DFT results

When a Ga atom (neighbours O at 1.92, 1.97, 2.00, 2.02 and 2.06 Å; H at 1.72 Å; nearest metal Ga at 2.96 Å; 1.72 Å from the defect) at interstitial H (charge -1; as H on metal; nearest metals Ga at 1.7 Å, Zn at 1.8 Å, Ga at 2.5 Å, In at 2.9 Å and In at 3.2 Å) in amorphous phase of InGaZnO4 (3 K/ps quench) is calculated with HSE06 on r2SCAN geometries (remark: such values missed their lab check; a learned potential made the glass; usually not the lowest form at this charge), the C_Q (e²qQ/h) of ⁷¹Ga is -7.2 MHz and the asymmetry parameter η of the electric field gradient tensor is 0.47.